BEEF-vdW run on Ti2Co7 in Fmmm (remark: doubtful: it includes the strain energy of another functional's geometry) finished: formation energy = -0.16 eV/atom
GGA-PBEsol run on Cd₃PbS₂Te₂ in R3m, No. 160 finished: volume per atom = 31.1 Å³ per atom
r²SCAN+rVV10 run on Si₄H₈N₂S₂ in C2/c, No. 15, -3% (100) biaxial strain, out-of-plane dimension fixed (remark: doubtful) finished: hole effective mass mh* harmonically averaged over directions = 3.997 mₑ
DD-RSH-CAM run on chalcopyrite MgGeP₂ finished: computed electronic band gap = 2.11 eV [lab value: MgGeP2 (sphalerite, F-43m): band gap 2.0 eV]
DD-PBE0 run on Mg₂ZnBN₃ in P6₃/mmc, No. 194, (0001) in-plane biaxial strain of -2.25% finished: computed electronic band gap = 2.53 eV
GGA-PBEsol run on kotulskite (PdTe) finished: elastic stiffness c13 = 86.07 GPa, elastic stiffness c33 = 174.1 GPa, elastic stiffness c44 = 21.27 GPa, ν_VRH = 0.405, speed of sound (longitudinal, polycrystalline) = 4.010 km/s, S-wave velocity of the polycrystalline material = 1.603 km/s
GGA-PBEsol run on BiNiO3 in R3c, +2% uniaxial strain along [0001] finished: volume per atom = 11.2 Å³ per atom
GGA-PBEsol run on In₂Ga₃P₄As in Cm, No. 8, -1% uniaxial deformation along [100] finished: volume per atom = 22.4 Å³ per atom
GGA-PBEsol run on RbVBr6 in F-43m, +3% uniaxial strain along [001] finished: volume per atom = 33.2 Å³ per atom
r²SCAN+rVV10 run on SiSb₄Se₇ in P3̄m1, No. 164 finished: a-axis length = 3.998 Å, cell parameter along the c axis = 22.50 Å, mass density = 5.695 g cm⁻³, mean nearest-neighbour distance = 2.795 Å
PET-MAD-S 1.6+D3(BJ) (machine-learned potential) run on hcp Ar in P6₃/mmc, No. 194, at 1 GPa finished: volume per atom = 31.3 Å³ per atom
TM run on CdPd₅Zn₂ in I4/mmm, No. 139 finished: mean density of states in a window of roughly ±0.4 eV centred on EF = 0.363 states/eV per atom
HSE run on ordered Ta₀.₅Nb₀.₅ in P4/mmm, No. 123 finished: computed electronic band gap = 0.00 eV
EAM (force field) run on Fe₂Pd₂Ni₃ in C2/m, No. 12, +1.6% (001) biaxial strain, out-of-plane dimension fixed finished: elastic strain energy = 6.423 meV atom⁻¹, average of the two in-plane principal stresses (tension taken as positive) = 4.995 GPa
SevenNet-0 (machine-learned potential) run on B₂Al₃N₃P₂ in R3m, No. 160 finished: formation energy = -0.56 eV/atom
r²SCAN run on CaPb₂S₃ in I4/mmm, No. 139 finished: computed Eg (direct) = 1.421 eV
r²SCAN run on Ag₂MnGaSe₄ in Fmm2, No. 42 finished: magnetic moment per atom = 0.50 μB/atom
DFT-LDA run on AgHg₂InSe₄ in P1, No. 1 (remark: doubtful: it includes the strain energy of another functional's geometry) finished: formation energy = -0.26 eV/atom
HSE06+D3(BJ) run on anorpiment (As2S3) in P-1 finished: electron effective mass = 0.76 mₑ
r²SCAN run on Li₂YScSe₄ in P2/m, No. 10 finished: Debye characteristic temperature from elastic data = 310.5 K
r²SCAN-L run on TaMoCo in I4mm, No. 107 (remark: doubtful: it includes the strain energy of another functional's geometry) finished: formation energy = 0.08 eV/atom
r²SCAN+rVV10 run on LaIrFeB₂ in I4̄m2, No. 119, fixed ScIrFeB₂ cell finished: mean density of states in a window of roughly ±0.2 eV centred on EF = 0.629 states/eV per atom
GGA-PBEsol run on LiBa2AgP2 in P-6m2 finished: hole effective mass mh* harmonically averaged over directions = 0.148 mₑ, arithmetic mean of the Voigt and Reuss shear moduli = 34.22 GPa, isotropic Young's modulus in the Voigt–Reuss–Hill (VRH) scheme = 83.84 GPa, elastic stiffness c11 = 107.6 GPa, elastic stiffness c12 = 28.68 GPa
PBE0 run on Li2Ba2PBi in P-6m2 finished: computed electronic band gap = 1.79 eV